According to HSE06+D3(BJ), Ge substituting for As in As2O3 (space group C2) (1 in 12) has a substitution energy of 0.69 eV.
At the TPSS level, neutral Te_Pb (next to 6 Se) in Pb8SSe6Te (space group Cmmm, #65) (32-atom cell, μi = μi(pure element)) (remark: doubtful: it includes the strain energy of another functional's geometry) shows a formation energy of 2.33 eV.
At the PBEsol level, LaPd4Al (space group Cmmm, #65) shows a density of states within about 0.4 eV of the Fermi level of 0.357 states/eV per atom.
According to r²SCAN+rVV10, Co_Fe in LiNbFeSn (space group F-43m, #216) (sublattice concentration 1/8) (remark: doubtful) has a net spin moment of the cell of 0.333 μB and a largest spin moment on one atom of 1.424 μB.
According to r²SCAN+D3(BJ), Cl_S (site 2 of 3) in W2S3Se (space group P1, #1) (sublattice concentration 1/18) has a lattice constant a of 5.535 Å, a lattice constant b of 6.389 Å, a lattice constant c of 6.577 Å, a mean distance from the doped site to its 3 nearest neighbours of 2.512 Å and a change in volume per atom of -0.166 %.
At the PBEsol level, a slab cut parallel to the (001) plane of BaIrAs2 (around 11 Å in thickness, indices relative to the ordered structure's axes, outermost Ir exchanged for Co) shows a work function of 3.30 eV.
According to HSE03, a RuFeIr4(110) slab (space group Pmmm, #47) (t_film = 6.5 Å) has a density of states within about 0.2 eV of the Fermi level of 0.761 states/eV per atom, a spin polarisation near the Fermi level of 3.25 % and a largest spin moment on one atom of 3.506 μB.
At the PBEsol level, a Mg2FeGa3(010) slab (space group Cmcm, #63) (t_film = 8.5 Å) shows a density of states within about 0.2 eV of the Fermi level of 0.551 states/eV per atom and a largest spin moment on one atom of 2.055 μB.
At the r2SCAN level, the (100) surface of SrAu2SnS4 (space group I222) (9.7 Å film) shows a surface energy of 0.53 J/m2.
At the HISS level, a WAlO4(001) slab (space group P2_1/c, #14) (t_film = 10.0 Å) shows an ionization energy of 4.77 eV.
According to MS1, W substituting for Y in tetragonal YC2 (space group I4/mmm) (1 in 16) (remark: doubtful: it includes the strain energy of another functional's geometry) has a substitution energy of 5.03 eV.
At the HSE06 level, the (100) surface of K2ThAu2Te4 (space group C2/m) (8.1 Å film) shows a mean distance to the nearest neighbour of 2.926 Å, a distance between the film's outermost nuclei of 6.260 Å and a shortest distance between two atoms of 2.676 Å.
At the BEEF-vdW level, a Ca3Pd2Sn3(010) slab (space group C2/m, #12) (t_film = 9.2 Å) (remark: doubtful: it includes the strain energy of another functional's geometry) shows a surface energy of 0.87 J/m2.
According to PBEsol, In2BSb3 (space group I-4m2, #119) has a bulk modulus of 54 GPa.
At the r2SCAN level, a MnSbS2Cl(010) slab (space group Pnma, #62) (t_film = 5.7 Å) (remark: not the ground state) shows an electron affinity of 4.58 eV.
At the MACE-MPA-0 (machine-learned potential) level, HfTi2Fe3Ir2RhGa3 (space group Cm, #8) shows a volume of 14.0 Å³/atom.
According to r²SCAN+D3(BJ)-ATM, a Ba2PtGa(11-20) slab (space group R3m, #160) (t_film = 4.5 Å) has a work function of 2.35 eV.
According to LDA, Au_Hf in zircon-type HfSiO4 (sublattice concentration 1/8) has a net spin moment of the cell of 0.997 μB and a largest spin moment on one atom of 0.320 μB.
At the HSE06 level, a Sc4SiPS2(100) slab (space group I-4m2, #119) (t_film = 7.9 Å) shows a calculated band gap of 0.00 eV.
According to PBEsol, the (11-20) surface of InTeS2 (space group R-3m) (5.7 Å film) has a work function of 4.37 eV.
According to vdW-DF-cx, a neutral P-on-Sb antisite in In4P2AsSb (space group P-4m2) (32-atom cell, from the pure elements) (remark: doubtful: it includes the strain energy of another functional's geometry) has a formation energy of -0.45 eV.
According to PBEsol, Pt4NiCo5 (space group Cmmm, #65) has a Poisson's ratio (Hill average) of 0.289, a longitudinal speed of sound in a polycrystal of 5.220 km/s, a transverse speed of sound in a polycrystal of 2.845 km/s and an elastic Debye temperature of 407.5 K.
At the r2SCAN level, neutral Y_In in Y5InAl2 (space group Fmmm, #69) (cell size N_atoms = 32) shows a mean outward shift of the defect site's first shell of neighbours of 0.091 Å and a largest shift of a host atom of 0.160 Å.
At the PBEsol level, a SrCuPtGe2(100) slab (space group I-4m2, #119) (t_film = 12.9 Å) shows a surface energy of 0.98 J/m2.
According to BEEF-vdW, La_Pu in NaCl-type PuBi (sublattice concentration 1/16) (remark: doubtful) has a density of states within about 0.4 eV of the Fermi level of 3.105 states/eV per atom, a spin polarisation near the Fermi level of 46.10 %, a net spin moment of the cell of 46.6 μB and a largest spin moment on one atom of 5.346 μB.
At the HSE06 level, a (001)-oriented surface of aragonite (CaCO3) (t_film = 11.9 Å) shows a calculated band gap of 5.52 eV.
According to HSE12s, Ba5Ag3 (space group Fmmm, #69) has a density of states within about 0.4 eV of the Fermi level of 0.859 states/eV per atom.
According to r²SCAN+rVV10, In_Hf in Hf2ZrTiSe8 (space group C2/m, #12) (sublattice concentration 1/8) (remark: doubtful: it includes the strain energy of another functional's geometry) has a substitution energy of 3.64 eV.
According to r2SCAN, the (100) surface of MoPd7 (space group I4/mmm) (9.7 Å film) has a work function of 4.85 eV.
At the PBEsol level, a neutral C vacancy in Sc4GeCBi (space group P21/m) (28-atom cell) shows a density of states within about 0.4 eV of the Fermi level of 0.738 states/eV per atom.
At the HSE06 level, a neutral Br vacancy in a sheet of ZrSHBr (48-atom cell) (remark: doubtful) shows an ionization energy of 6.39 eV.
At the MS2 level, C substituting for N (next to 6 W) in W2MoN3 (space group P-6m2) (1 in 12) (remark: doubtful: it includes the strain energy of another functional's geometry) shows a substitution energy of -0.50 eV.